First-principles data

At the N12 level, AuAlS2 (space group I-42d) shows an E_f of -0.5 eV/atom.

According to r2SCAN+D3(BJ), YSF (space group Pnma) has an ε(0) of 11.

At the DD-r2SCANH level, TlMgGaI2Br4 (space group C2) shows a theoretical smallest valence-to-conduction band gap at the same k-point of 3.777 eV.

According to r2SCAN+D4, K4HClBr2 (space group P2/m) has an E_f of -1.7 eV/atom.

At the GFN1-xTB (tight binding) level, Ga4CO4 (space group I-4) (+0.5% uniaxial strain along [110]) shows a strain energy E_s of 0.119 meV per atom and a stress along the uniaxial loading direction (positive for tension) of 0.532 GPa.

At the GFN1-xTB (tight binding) level, 2H-SiC (space group P63mc) ((11-20) in-plane biaxial strain of +1.6%) shows a strain energy E_s of 8.121 meV per atom and an average in-plane stress (tensile positive) of 7.069 GPa.

At the GGA-PBEsol level, Ba2WO5 (space group Pnma) (uniaxial [001] strain of +3%) shows an ε(0) of 51.

According to DD-r2SCANH, BaSnO3 (space group R-3c) has a theoretical VBM–CBM gap of 3.7 eV. In experiments on BaSnO3 (perovskite, Pm-3m), the band gap is 3.1 eV.

At the Stillinger-Weber (force field) level, CdHg2Zn3S6 (space group P3m1) shows a wavenumber of the lowest-lying optical phonon at the Brillouin zone centre (negative if imaginary) of 34.87 1/cm.

According to rMS-RPBEl, NbRhPtCu (space group I-4m2) has an E_f of -0.5 eV/atom.

According to r2SCAN meta-GGA, Mg2Zn3Al (space group R-3m) (under biaxial strain of +1.6% in the (0001) plane, other dimensions fixed) has an electronic DOS in a window of about ±0.2 eV centered on the Fermi energy of 0.315 states/eV per atom, a strain energy E_s of 4.172 meV per atom and an average in-plane stress (tensile positive) of 2.410 GPa.

At the PET-OMAD-S (machine-learned potential) level, Cd7S5Se2 (space group R3m) shows a B_0 of 58 GPa.

At the mBEEF level, HfAuCuIn (space group F-43m) shows a volume per atom of 17 Å³/atom.

According to DD-RSH-CAM, SrCa2As2 (space group P-3m1) (on the lattice of SrCa2P2) has a theoretical smallest valence-to-conduction band gap at the same k-point of 2.794 eV.

At the DFT-LDA level, PdPbBr6 (space group R-3m) (remark: doubtful: it includes the strain energy of another functional's geometry) shows an E_f of -0.7 eV/atom.

According to GW (G₀W₀@HSE06), TlInSeCl6 (space group I-4) (same cell size and shape as TlInSeBr6) has a theoretical smallest valence-to-conduction band gap at the same k-point of 4.762 eV.

According to PET-MAD-S 1.6 (machine-learned potential), GaAl3N4 (space group R-3m) (-2% biaxial strain in the (0001) plane) has a volume per atom of 8 Å³/atom.

According to GGA-PBEsol, Cd3HgS2Te2 (space group P3m1) (+1% uniaxial strain along [0001]) has a strain energy E_s of 0.541 meV per atom and a stress along the uniaxial loading direction (positive for tension) of 0.595 GPa.

According to HSE06 hybrid DFT, RaSrSTe (space group R3m) (on the lattice of BaSrSTe) has a theoretical VBM–CBM gap of 2.4 eV.

At the MS0 level, ZnCd2HgS3Se (space group Pm) shows an electron band mass of 0.10 mₑ.

At the rev-vdW-DF2 level, Cd6ZnS7 (space group R3m) shows an E_f of -0.8 eV/atom.

According to GGA-PBEsol, Sc2HfInC (space group P4/mmm) has an E_f of -0.7 eV/atom.

At the WC level, LaZnGe (space group P4/nmm) shows an electronic DOS in a window of about ±0.2 eV centered on the Fermi energy of 0.959 states/eV per atom.

According to DSH, CdCl3 (space group C2) has a theoretical VBM–CBM gap of 6.2 eV.

At the LAK level, Sr2CuSi (space group Amm2) shows an electronic DOS in a window of about ±0.2 eV centered on the Fermi energy of 0.550 states/eV per atom and a mean Fermi velocity ⟨v_F⟩ of 3.516 10⁵ m/s.

At the HSE06 hybrid DFT level, LaAu4In (space group F-43m) (same cell size and shape as LaCu4In) shows a theoretical VBM–CBM gap of 0.0 eV.

According to HSE06 hybrid DFT, CsNaCd2Sb2 (space group P-3m1) has a theoretical smallest valence-to-conduction band gap at the same k-point of 0.356 eV, a G_H of 15.08 GPa, an aggregate Young's modulus Y (VRH) of 37.63 GPa, a C11 of 68.05 GPa, a C12 of 20.96 GPa and a C13 of 13.12 GPa.

At the DFT-LDA level, CsKH2I4 (space group I422) shows a wavenumber of the lowest-lying optical phonon at the Brillouin zone centre (negative if imaginary) of 17.87 1/cm.

At the PET-OMAD-S (machine-learned potential) level, In3AlP4 (space group R3m) shows a volume per atom of 24 Å³/atom.

According to HSE06 hybrid DFT, VWS2Se2 (space group Cm) (remark: doubtful: it includes the strain energy of another functional's geometry) has an E_f of -0.8 eV/atom.

According to r2SCAN meta-GGA, PdAg (space group Pmmn) has an electronic DOS in a window of about ±0.2 eV centered on the Fermi energy of 0.536 states/eV per atom, a G_H of 43.74 GPa, an aggregate Young's modulus Y (VRH) of 118.9 GPa, a ν (Hill average) of 0.359, a longitudinal sound speed in the polycrystalline material of 4.240 km s⁻¹ and a polycrystalline transverse sound velocity of 1.988 km s⁻¹.

At the PET-OMat-S+D3(BJ) (machine-learned potential) level, Ti3TaNb2W3Al3 (space group Imm2) (+2% biaxial strain in the (001) plane) shows a volume per atom of 16 Å³/atom.